Q: What does RPBE at r2SCAN's lattice give for a defect pair of Al on the Hf site and Si on the Hf site in orthorhombic HfO₂ [Pca2₁, no. 29] (charge -1, C1 symmetry, local vibrational mode: the 2nd highest of 3, mainly a stretch of O-Si) (remark: its lab check passed, but had no case like this)?
A: The harmonic wavenumber is 863 cm-1.